First-principles data

F on O's site in amorphous InGaZnO4 of low density (5.53 g/cm³), at an O site originally bonded to Ga at 1.85 Å, Zn at 1.87 Å, Zn at 1.97 Å
functional: r²SCAN
remark: a learned potential made the glass; not checked against measurements; one site in one model
ΔE_rxn of O vacancy filling (½F2 reference, charge 0 → +1, EF = EC, negative when favored): -5.03 eV
ΔE_rxn of O vacancy filling (½F2 reference, charge +2 → +1, EF = EC, negative when favored): -4.20 eV